Calculated properties

* SbScO3 [R3m, #160]: GGA-PBEsol transverse speed of sound in a polycrystal 2.641 km/s, elastic Debye temperature 361.2 K
* ReSTe [P-6m2]: v2-sregTM density of states within about 0.2 eV of the Fermi level 0.872 states/eV per atom
* SrCaAlGa [F-43m]: HSE density of states within about 0.2 eV of the Fermi level 0.401 states/eV per atom, mean Fermi velocity 5.480 10⁵ m/s, shear modulus (Hill average) 23.53 GPa, Young's modulus (Hill average) 57.23 GPa, elastic constant C11 49.68 GPa, elastic constant C12 25.55 GPa
* Ta4Co7Rh [P-1, #2]: GGA-PBEsol density of states within about 0.4 eV of the Fermi level 0.862 states/eV per atom, shear modulus (Hill average) 102.9 GPa, Young's modulus (Hill average) 272.6 GPa, highest zone-centre vibration of the computed cell 264.3 cm⁻¹, energy of mixing from TaRh2 and TaCo2 in the C2/m structure 14.52 meV/atom, Poisson's ratio (Hill average) 0.325
* ordered Zn0.2Mg0.8Se0.4Te0.6 [I-4m2, #119]: MACE-MPA-0 (machine-learned potential) shear modulus (Hill average) 15.97 GPa, Young's modulus (Hill average) 42.53 GPa, elastic constant C11 68.11 GPa, elastic constant C12 22.39 GPa, elastic constant C13 35.43 GPa, elastic constant C33 55.51 GPa
* YScCSe [P63mc]: HSE lowest optical phonon at the zone centre (negative if imaginary) 82.11 cm⁻¹
* TaZrSi [Fmmm, #69]: r²SCAN+SOC energy of formation -0.7 eV/atom
* SrCu4In [F-43m, #216]: rev-vdW-DF2 (remark: doubtful: it includes the strain energy of another functional's geometry) energy of formation -0.1 eV/atom
* L10 AuCu [P4/mmm, #123], +2% uniaxial deformation along [110], cell otherwise fixed: TASK density of states within about 0.2 eV of the Fermi level 0.274 states/eV per atom, mean Fermi velocity 10.67 10⁵ m/s
* BaAgF6 [R-3m]: PET-MAD-S 1.6 (machine-learned potential) (remark: without LO-TO splitting) top optical phonon 528 cm-1
* Nb4Rh4Sn3Sb [P-43m, #215], under biaxial strain of -0.5% in the (111) plane: HSE computed band gap 0.0 eV
* ordered Sn0.5Ge0.3Si0.2 [R3m, #160]: r²SCAN energy of formation 0.2 eV/atom